DFT results

BaCoTaO5(010) (C2/c), 9.5 Å film; vdW-DF-C09 (remark: doubtful: it includes the strain energy of another functional's geometry); surface energy σ 1.73 J/m²
Hf2PtNiSi2(11-20) (R3m), 10.4 Å film; HSE12s; calculated minimum direct energy gap 0.288 eV
Ge2HfTiO6 (R3m); r2SCAN; average electron effective mass 1.66 mₑ
corundum-type vanadium(III) oxide, magnesium incorporated on the vanadium sublattice (Mg(V)), 25% Mg; r2SCAN+SOC; electronic density of states near the Fermi level (within about 0.4 eV) 0.463 states/eV per atom; M_tot per cell 4.999 μ_B; maximum local spin moment 1.671 μ_B; magnitude of the largest atomic orbital magnetic moment 0.035 μ_B
Ca4Mg(001) (P-42_1c), 7.7 Å film; r2SCAN; electronic density of states near the Fermi level (within about 0.2 eV) 1.041 states/eV per atom
Ba3Ti2MnO9 (P-3m1), neutral missing oxygen atom (VO) (next to 1 Mn and 1 Ti), 30-atom cell; r2SCANh; calculated maximum gap around the Fermi energy 2.060 eV; calculated E_gap (HOMO-LUMO) 2.060 eV; M_tot per cell 8 μ_B; maximum local spin moment 3.680 μ_B
MnFeNi2(110) (Pmmm), 8.1 Å film; PBEsol (remark: not the ground state); mean NN distance 2.413 angstrom; film thickness measured between the outermost atomic centers 6.568 angstrom; separation of the closest pair of atoms 2.388 angstrom
SiAsS (P-1), ultrathin sheet, 1 layer; rev-vdW-DF2; electron affinity (EA) 3.93 eV